| formula | system | method | result |
|---|---|---|---|
| gas-phase protolysis of the zirconium complex Zr(N(CH3)2)4 by CH3OH to give Zr(N(CH3)2)3(CH3O) + HN(CH3)2 | - | ωB97X-D3(BJ) | Zr–O internuclear separation for the new bond in the first-listed product 1.95 angstrom; MBO(Zr–O) for the new bond in the first product 0.83; Hirshfeld atomic charge of zirconium in product 1 0.70 e; H–N internuclear separation for the new bond in the second-listed product 1.01 angstrom; Mayer bond order of the new H-N bond in the second product 0.98 |
| saddle point for breaking the Zr-O bond of the Zr(OH)3-OZr(OH)3 cluster (ZrO2 model) by the OH⁻ anion in water | 1 further explicit water, etchant at 1 mol/L, hydrolysis; at this point: Zr-O breaks | B3LYP-D4/C-PCM | Zr–O distance to the leaving group 3.259 angstrom; imag. freq. (abs. value) 77 cm⁻¹ |